Calculated properties

r2SCAN run on BaSrCuGe [R3m], (11-20) surface, 4.3 Å film finished: average nearest-neighbor distance ⟨d_NN⟩ = 2.713 Å, geometric slab thickness excluding atomic radii = 2.584 Å, shortest interatomic distance = 2.369 Å
HSE12s run on SrPd₄Si₂ [P4₂/mnm], (001) slab, 3.8 Å film (remark: doubtful) finished: density of states N(E) averaged over approximately E_F ± 0.2 eV = 0.540 states/eV per atom
r2SCAN run on cadmium oxide (CdO) [P6₃/m], (101̄0) slab, 4.9 Å film (remark: doubtful: the gap is so narrow that the bands may be crossed or inverted) finished: theoretical E_g (direct) = 0.180 eV; vs measured: CdO (Fm-3m): smallest direct gap = 2.29 eV (polycrystal, optical, degenerate n-type, annealed at 1000 C, Burstein shifted, photocurrent spectroscopy)
r2SCAN run on BaMg₂Sb₂ [C2/c] finished: length of lattice vector a = 11.62 Å, cell parameter along the b axis = 8.647 Å, unit-cell parameter c = 8.178 Å